DFT results

crystal	symmetry	theory	remark	electron effective mass [mₑ]
Al3B2P4As	Cm	GGA-PBEsol	doubtful	0.34
Ca4H6BrCl	C2/m	LDA	doubtful	0.73